r²SCAN + spin-orbit coupling predicts that conduction electrons in monoclinic La2SiO5 has a thermopower at 900 K for a doping level of 1e+18 cm⁻³ of -794 μV K⁻¹, a thermopower at 900 K for a doping level of 1e+19 cm⁻³ of -595 μV K⁻¹, a thermopower at 900 K for a doping level of 1e+20 cm⁻³ of -398 μV K⁻¹ and a thermopower at 900 K for a doping level of 1e+21 cm⁻³ of -203 μV K⁻¹.
r²SCAN + spin-orbit coupling predicts that conduction electrons in Ba(SCN)Cl (P21/m) has a thermopower at 900 K for a doping level of 1e+18 cm⁻³ of -765 μV K⁻¹, a thermopower at 900 K for a doping level of 1e+19 cm⁻³ of -567 μV K⁻¹, a thermopower at 900 K for a doping level of 1e+20 cm⁻³ of -370 μV K⁻¹ and a thermopower at 900 K for a doping level of 1e+21 cm⁻³ of -181 μV K⁻¹.
r²SCAN + spin-orbit coupling predicts that p-type transport in NaNdSe2 (R-3m) has a thermopower at 900 K for a doping level of 1e+18 cm⁻³ of 711 μV K⁻¹, a thermopower at 900 K for a doping level of 1e+19 cm⁻³ of 513 μV K⁻¹, a thermopower at 900 K for a doping level of 1e+20 cm⁻³ of 317 μV K⁻¹ and a thermopower at 900 K for a doping level of 1e+21 cm⁻³ of 138 μV K⁻¹.
r²SCAN + spin-orbit coupling predicts that conduction electrons in CaPdF4 (I4/mcm) (remark: The undoped crystal's own electrons and holes change the coefficient by 10 μV/K or more up to 10¹⁸ per cm³ at 900 K, and the second set's often at heavier doping and lower temperature too. Those values hang on the gap, and on giving electrons and holes the same relaxation time. r2SCAN usually makes a gap too narrow. HSE06 gives these bands a gap of 3.42 eV) has a thermopower at 900 K for a doping level of 1e+18 cm⁻³ of -789 μV K⁻¹, a thermopower at 900 K for a doping level of 1e+19 cm⁻³ of -608 μV K⁻¹, a thermopower at 900 K for a doping level of 1e+20 cm⁻³ of -410 μV K⁻¹ and a thermopower at 900 K for a doping level of 1e+21 cm⁻³ of -215 μV K⁻¹.
r²SCAN + spin-orbit coupling gives holes in Lu2ZnO4 (C2/m) a thermopower at 900 K for a doping level of 1e+18 cm⁻³ of 849 μV K⁻¹, a thermopower at 900 K for a doping level of 1e+19 cm⁻³ of 650 μV K⁻¹, a thermopower at 900 K for a doping level of 1e+20 cm⁻³ of 452 μV K⁻¹ and a thermopower at 900 K for a doping level of 1e+21 cm⁻³ of 257 μV K⁻¹.
r²SCAN + spin-orbit coupling predicts that p-type transport in NASICON-type AgZr2(PO4)3 (remark: The holes are so heavy that they may hop rather than move in bands, which the calculation assumes) has a thermopower at 900 K for a doping level of 1e+18 cm⁻³ of 800 μV K⁻¹, a thermopower at 900 K for a doping level of 1e+19 cm⁻³ of 601 μV K⁻¹, a thermopower at 900 K for a doping level of 1e+20 cm⁻³ of 402 μV K⁻¹ and a thermopower at 900 K for a doping level of 1e+21 cm⁻³ of 202 μV K⁻¹.
r²SCAN + spin-orbit coupling predicts that conduction electrons in Nb3Sb2Te5 (I-43m) (remark: The undoped crystal's own electrons and holes change the coefficient by 10 μV/K or more up to 10¹⁹ per cm³ at 900 K, and the second set's often at heavier doping and lower temperature too. Those values hang on the gap, and on giving electrons and holes the same relaxation time. r2SCAN usually makes a gap too narrow. HSE06 gives these bands a gap of 1.17 eV) has a thermopower at 900 K for a doping level of 1e+18 cm⁻³ of -180 μV K⁻¹, a thermopower at 900 K for a doping level of 1e+19 cm⁻³ of -496 μV K⁻¹, a thermopower at 900 K for a doping level of 1e+20 cm⁻³ of -323 μV K⁻¹ and a thermopower at 900 K for a doping level of 1e+21 cm⁻³ of -130 μV K⁻¹.
HSE06 + spin-orbit coupling predicts that p-type transport in CaCO3 (P321) has a thermopower at 900 K for a doping level of 1e+18 cm⁻³ of 863 μV K⁻¹, a thermopower at 900 K for a doping level of 1e+19 cm⁻³ of 664 μV K⁻¹, a thermopower at 900 K for a doping level of 1e+20 cm⁻³ of 466 μV K⁻¹ and a thermopower at 900 K for a doping level of 1e+21 cm⁻³ of 267 μV K⁻¹.
HSE06 + spin-orbit coupling predicts that p-type transport in MgScO(BO3) (Pnma) has a thermopower at 900 K for a doping level of 1e+18 cm⁻³ of 805 μV K⁻¹, a thermopower at 900 K for a doping level of 1e+19 cm⁻³ of 606 μV K⁻¹, a thermopower at 900 K for a doping level of 1e+20 cm⁻³ of 408 μV K⁻¹ and a thermopower at 900 K for a doping level of 1e+21 cm⁻³ of 212 μV K⁻¹.
HSE06 + spin-orbit coupling predicts that electrons in ilmenite-type ZnSiO3 (R-3) has a thermopower at 900 K for a doping level of 1e+18 cm⁻³ of -508 μV K⁻¹, a thermopower at 900 K for a doping level of 1e+19 cm⁻³ of -312 μV K⁻¹ and a thermopower at 900 K for a doping level of 1e+20 cm⁻³ of -135 μV K⁻¹.
HSE06 + spin-orbit coupling predicts that conduction electrons in Nb3S5 (P1) has a thermopower at 900 K for a doping level of 1e+18 cm⁻³ of 70 μV K⁻¹, a thermopower at 900 K for a doping level of 1e+19 cm⁻³ of 69 μV K⁻¹, a thermopower at 900 K for a doping level of 1e+20 cm⁻³ of 62 μV K⁻¹ and a thermopower at 900 K for a doping level of 1e+21 cm⁻³ of -8 μV K⁻¹.
HSE06 + spin-orbit coupling predicts that holes in Ag2In2Se3S (C2) has a thermopower at 900 K for a doping level of 1e+18 cm⁻³ of 678 μV K⁻¹, a thermopower at 900 K for a doping level of 1e+19 cm⁻³ of 485 μV K⁻¹, a thermopower at 900 K for a doping level of 1e+20 cm⁻³ of 297 μV K⁻¹ and a thermopower at 900 K for a doping level of 1e+21 cm⁻³ of 142 μV K⁻¹.
HSE06 + spin-orbit coupling gives holes in YInSeS (P-6m2) a thermopower at 900 K for a doping level of 1e+18 cm⁻³ of 482 μV K⁻¹, a thermopower at 900 K for a doping level of 1e+19 cm⁻³ of 288 μV K⁻¹ and a thermopower at 900 K for a doping level of 1e+20 cm⁻³ of 115 μV K⁻¹.
DFT-HSE06 predicts that conduction electrons in PrBi2O4I (P4/mmm) has a thermopower at 900 K for a doping level of 1e+18 cm⁻³ of -469 μV K⁻¹, a thermopower at 900 K for a doping level of 1e+19 cm⁻³ of -275 μV K⁻¹ and a thermopower at 900 K for a doping level of 1e+20 cm⁻³ of -110 μV K⁻¹.
HSE06 + spin-orbit coupling gives electrons in Zr6O11 (Pmm2) a thermopower at 900 K for a doping level of 1e+18 cm⁻³ of -621 μV K⁻¹, a thermopower at 900 K for a doping level of 1e+19 cm⁻³ of -495 μV K⁻¹, a thermopower at 900 K for a doping level of 1e+20 cm⁻³ of -298 μV K⁻¹ and a thermopower at 900 K for a doping level of 1e+21 cm⁻³ of -107 μV K⁻¹.
r²SCAN + spin-orbit coupling gives holes in ZnSb2F8 (C2/m) a thermopower at 900 K for a doping level of 1e+18 cm⁻³ of 806 μV K⁻¹, a thermopower at 900 K for a doping level of 1e+19 cm⁻³ of 607 μV K⁻¹, a thermopower at 900 K for a doping level of 1e+20 cm⁻³ of 409 μV K⁻¹ and a thermopower at 900 K for a doping level of 1e+21 cm⁻³ of 209 μV K⁻¹.